ωB97X-D3(BJ) gives the gas-phase protolysis NbH3Cp2 + CH3OH → NbH3(CH3O)Cp + CpH a d(Nb-C) for the reacting bond of reactant 1 of 2.37 Å, a MBO(Nb–C) for the reacting bond in the first reactant of 2.02, a Hirshfeld charge of Nb in the first reactant of 0.41 e, a bond distance d(H–O) (reactant 2, reacting bond) of 0.96 Å and a Mayer bond index for the H-O bond that reacts in the second reactant of 0.98.